Simulation summary

At the MS-PBEl level, a (100)-oriented CaGeMg surface (space group Pnma) (11.1-Å-thick slab) (remark: doubtful: it includes the strain energy of another functional's geometry) shows an E_surf of 0.83 J/m^2. At the r2SCAN+SOC level, the (11-20) surface of CaAg2S2 (space group P-3m1) (4.1 Å film) (remark: doubtful: it includes the strain energy of another functional's geometry) shows an E_surf of 0.61 J/m^2. At the r2SCAN meta-GGA level, the (0001) surface of MnAu3 (space group P63/mmc) (11.7 Å film) (remark: not the ground state) shows an E_surf of 0.96 J/m^2. According to DFT (PBEsol), a (100)-oriented PtSSi surface (space group Pca2_1) (5.8-Å-thick slab) has an E_surf of 0.67 J/m^2. At the PET-OMat-S (machine-learned potential) level, a (11-20)-oriented Ni4Pt3 surface (space group R3m) (6.6-Å-thick slab) shows an E_surf of 2.18 J/m^2. According to PET-OMAD-S (machine-learned potential), the (10-10) surface of LiYCu2P2 (space group P-3m1) (10.2 Å film) has an E_surf of 1.63 J/m^2. At the r2SCAN+SOC level, the (110) surface of TaNbW2 (space group Fm-3m) (9.1 Å film) shows an E_surf of 2.98 J/m^2. At the CHGNet 0.3.0 (machine-learned potential) level, the (0001) surface of MnPt3 (space group P63/mmc) (11.2 Å film) shows an E_surf of 0.75 J/m^2. According to MACE-MPA-0 (machine-learned potential), a (100)-oriented Ga2Mo2Ti surface (space group P4/mbm) (10.0-Å-thick slab) has an E_surf of 2.38 J/m^2. At the DFT (PBEsol) level, the (11-20) surface of Sr2NiCuP2 (space group P-6m2) (4.0 Å film) shows an E_surf of 1.08 J/m^2. According to DFT-LDA, the (100) surface of Ti3Ga (space group Pmmn) (9.2 Å film) (remark: doubtful: it includes the strain energy of another functional's geometry) has an E_surf of 2.10 J/m^2. According to PET-OMat-S (machine-learned potential), a (100)-oriented InPu2Rh2 surface (space group P4/mbm) (11.1-Å-thick slab) has an E_surf of 1.18 J/m^2. According to HSE06 hybrid DFT, a (110)-oriented RuTi2W surface (space group P4/mmm) (4.3-Å-thick slab) (remark: doubtful: it includes the strain energy of another functional's geometry) has an E_surf of 2.65 J/m^2. At the r2SCAN+D4 level, a (010)-oriented BrF3RbSb surface (space group P-1) (6.8-Å-thick slab) (remark: doubtful: it includes the strain energy of another functional's geometry) shows an E_surf of 0.19 J/m^2. At the HISS+SOC level, a (11-20)-oriented Al5As3Sb2 surface (space group R3m) (4.1-Å-thick slab) (remark: doubtful: it includes the strain energy of another functional's geometry) shows an E_surf of 0.60 J/m^2. According to SevenNet-0 (machine-learned potential), the (10-11) surface of Ba2Pt2Al (space group R-3m) (15.0 Å film) (remark: doubtful: the cells may differ in a second way, such as a distortion that only some of them made, so their differences needn't come from the stated change) has an E_surf of 0.59 J/m^2. At the r2SCAN meta-GGA level, the (110) surface of TaCuZn2 (space group P4mm) (5.9 Å film) shows an E_surf of 1.90 J/m^2. At the r2SCAN+SOC level, a (11-20)-oriented AgBaZn2 surface (space group R3m) (6.7-Å-thick slab) shows an E_surf of 0.64 J/m^2. According to HISS, a (10-10)-oriented CoPt2 surface (space group P-62m) (18.9-Å-thick slab) (remark: doubtful: it includes the strain energy of another functional's geometry) has an E_surf of 0.22 J/m^2. At the MEAM (force field) level, a (111)-oriented L12 Co3V surface (8.0-Å-thick slab) shows an E_surf of 2.12 J/m^2. According to DFT (PBEsol), a (100)-oriented CCl2Eu2N2 surface (space group C2/m) (14.2-Å-thick slab) has an E_surf of 0.76 J/m^2. According to r2SCAN meta-GGA, the (110) surface of RhPt (space group I41/amd) (6.8 Å film) has an E_surf of 2.30 J/m^2. At the PET-MAD-S 1.6 (machine-learned potential) level, the (11-20) surface of Zr2Ga (space group P63/mmc) (9.6 Å film) shows an E_surf of 1.79 J/m^2. According to r2SCAN meta-GGA, the (10-11) surface of AlB2-type TiB2 (space group P6/mmm) (12.1 Å film) has an E_surf of 3.25 J/m^2.